Calculated properties

formula; case; theory; remark; core-level N 1s binding-energy shift (relative to N bonded to 2 H and C in gaseous aniline) [eV]
hydroxylated (0001) surface of α-Al2O3 with OH coverages of 5.1 nm⁻² (terminal) and 5.1 nm⁻² (bridging); "N atom (bonded to 2 H and C, and to Al of the surface; donating an H bond to O) of intact adsorbed aniline, surface concentration Γ = 0.73 nm⁻²"; PBEsol ΔSCF on r²SCAN+rVV10 geometries; "not checked against measurements; at best metastable, as a reacted form is lower; a bond of the surface opens"; 1.14